Computed values

- ErCo₃C₄ (P6₃/m, hexagonal): DFT (PBE) unit-cell parameter a 7.761 Å, c 3.136 Å